{"formula": "fcc Pt(110) on a cubic ZrOS(110) substrate", "xc": "r²SCAN+rVV10", "shortest distance across [Å]": 2.28, "interface dipole [eV]": 0.317}
{"formula": "lanthanum zinc oxide (La2ZnO4)", "sg": "Pnma, orthorhombic", "case": "(110) face", "xc": "r2SCAN", "surface energy [J/m2]": 0.80}
{"formula": "cubic Lu2O3(100) covered by trigonal GeO2(10-11)", "xc": "r²SCAN+rVV10 with HSE06 band edges", "valence offset (film less substrate) [eV]": -1.28, "conduction offset (film less substrate) [eV]": -1.56}
{"formula": "F-43m TiNiSn(110) on I-42d CuInSe2(110)", "xc": "r²SCAN+rVV10", "work of separation [J/m²]": 2.21, "shortest distance across [Å]": 2.32, "interface dipole [eV]": -0.182}